CaPr2BeO5 [Pna21] by DD-RSH-CAM (remark: 4f levels left out) => calculated minimum direct energy gap less the fundamental gap with the dielectric-dependent range-separated hybrid DD-RSH-CAM 0.00 eV
monoclinic Ca2Sn3O8 [C2/m, #12] by DD-RSH-CAM with spin-orbit coupling => calculated minimum direct energy gap less the fundamental gap with the dielectric-dependent range-separated hybrid DD-RSH-CAM 0.26 eV
CaBiO3 [P21/c] by DD-RSH-CAM with spin-orbit coupling => calculated minimum direct energy gap less the fundamental gap with the dielectric-dependent range-separated hybrid DD-RSH-CAM 0.76 eV
chalcopyrite CuGaSe2 [I-42d] by DD-RSH-CAM with spin-orbit coupling => calculated minimum direct energy gap less the fundamental gap with the dielectric-dependent range-separated hybrid DD-RSH-CAM 0.00 eV
cristobalite-like germanium(IV) selenide [I-42d, #122] by DD-RSH-CAM with spin-orbit coupling => calculated minimum direct energy gap less the fundamental gap with the dielectric-dependent range-separated hybrid DD-RSH-CAM 0.37 eV
trigonal ordered Mg0.5Zn0.5O [P3m1, #156] by DD-RSH-CAM with spin-orbit coupling => calculated minimum direct energy gap less the fundamental gap with the dielectric-dependent range-separated hybrid DD-RSH-CAM 0.00 eV
monoclinic Cu2ZnSiTe2S2 [C2, #5] by DD-RSH-CAM with spin-orbit coupling => calculated minimum direct energy gap less the fundamental gap with the dielectric-dependent range-separated hybrid DD-RSH-CAM 0.01 eV
tetragonal Ag2AlBS4 [I-4, #82] by DD-RSH-CAM with spin-orbit coupling => calculated minimum direct energy gap less the fundamental gap with the dielectric-dependent range-separated hybrid DD-RSH-CAM 0.19 eV
monoclinic Li3Ca2SbO6 [C2/m, #12] by DD-RSH-CAM with spin-orbit coupling => calculated minimum direct energy gap less the fundamental gap with the dielectric-dependent range-separated hybrid DD-RSH-CAM 0.03 eV
monoclinic In2SiTe6 [C2/c, #15] by DD-RSH-CAM with spin-orbit coupling => calculated minimum direct energy gap less the fundamental gap with the dielectric-dependent range-separated hybrid DD-RSH-CAM 0.12 eV
orthorhombic CaCd3O4 [Cmmm, #65] by DD-RSH-CAM with spin-orbit coupling => calculated minimum direct energy gap less the fundamental gap with the dielectric-dependent range-separated hybrid DD-RSH-CAM 0.00 eV
monoclinic ZrSnO4 [P2/c, #13] by DD-RSH-CAM with spin-orbit coupling => calculated minimum direct energy gap less the fundamental gap with the dielectric-dependent range-separated hybrid DD-RSH-CAM 0.07 eV
NaCl-type lithium bromide by DD-RSH-CAM with spin-orbit coupling => calculated minimum direct energy gap less the fundamental gap with the dielectric-dependent range-separated hybrid DD-RSH-CAM 0.00 eV
monoclinic CaTiGeO5 [C2/c, #15] by DD-RSH-CAM with spin-orbit coupling => calculated minimum direct energy gap less the fundamental gap with the dielectric-dependent range-separated hybrid DD-RSH-CAM 0.08 eV
wurtzite magnesium telluride by DD-RSH-CAM with spin-orbit coupling => calculated minimum direct energy gap less the fundamental gap with the dielectric-dependent range-separated hybrid DD-RSH-CAM 0.00 eV
tetragonal MgGa2SnN4 [I-42m, #121] by DD-RSH-CAM with spin-orbit coupling => calculated minimum direct energy gap less the fundamental gap with the dielectric-dependent range-separated hybrid DD-RSH-CAM 0.00 eV